Computed values

| crystal | symmetry | case | functional | work function [eV] | experiment |
|---|---|---|---|---|---|
| (10$\bar{1}$2) Sc$_{2}$Ta$_{2}$W$_{3}$Re$_{2}$ surface | P$\bar{3}$m1 | - | r2SCAN+rVV10 | 3.80 | - |
| (031) Pd$_{6}$Au$_{3}$H surface | Pmmn | - | r²SCAN | 5.36 | - |
| (116) LiMgCuAl surface | I$\bar{4}$m2 | - | r²SCAN | 3.59 | - |
| (101) ScZrCu$_{2}$As$_{3}$ surface | P2$_{1}$/m | - | r²SCAN | 4.40 | - |
| (210) cubic rhodium silicide surface | P2$_{1}$3 | - | r²SCAN | 4.89 | - |
| (100) W$_{2}$Be$_{3}$Si surface | Cmcm | - | r²SCAN | 4.77 | - |
| (111) TaInAl$_{2}$ surface | I4/mmm | - | r²SCAN | 4.28 | - |
| (11$\bar{2}$0) dinickel germanide surface | P6$_{3}$/mmc | no spin | r²SCAN | 4.94 | - |
| (20$\bar{2}$1) Ti$_{4}$AlO$_{2}$ surface | P6$_{3}$/mmc | - | r²SCAN | 3.64 | - |
| (01$\bar{1}$2) ordered Hf$_{0.75}$Zr$_{2.25}$O surface | R32 | - | r²SCAN | 3.13 | - |
| (11$\bar{2}$2) YGa$_{2}$ surface | P6/mmm | - | r²SCAN | 4.02 | - |
| (001) Ti$_{4}$O$_{5}$ surface | I4/m | - | r²SCAN | 2.01 | - |
| (001) ZrAl$_{2}$Si surface | Pmma | - | r²SCAN | 3.81 | - |
| HfNiSi | Pnma | (101) surface, no spin | r²SCAN | 3.79 | - |
| (211) bcc gold surface | - | - | r²SCAN | 5.03 | Au (Fm-3m): work function 5.1 eV (photoelectric) |
| (110) Sr$_{20}$Ge$_{11}$ surface | Amm2 | - | r²SCAN | 2.26 | - |